Computed values

crystal  space group  functional  Vzz(V) [×10²¹ V/m²]  EFG asymmetry parameter η at the V site  V quadrupolar coupling constant CQ (absolute value) [MHz]  highest V NQR frequency [MHz]
KSnVSe4  Pm  r2SCAN+rVV10  -9.38  0.19  11.8  2.52